Computed values

crystal	system	functional	remark	result
AP-stacked WSe2/MoSe2 vdW heterobilayer (bottom → top, AbA BaB)	sites lettered from the bottom, anions in capitals, strained to a common lattice	LDA	not checked against measurements	interlayer spacing d (between the facing atomic planes) 3.055 Å; ΔV (top vacuum − bottom vacuum) -44.8 mV; frequency of the shearing vibration between rigid layers 19.3 cm⁻¹; ω_LBM (rigid layers) 30.2 cm⁻¹
gaseous NI	name: nitrogen monoiodide	ωB97M-V//ωB97X-D3(BJ)	not checked against measurements	EA_v 1.05 eV; adiabatic electron affinity EA_ad (anion fragments into a weakly bound complex) 1.50 eV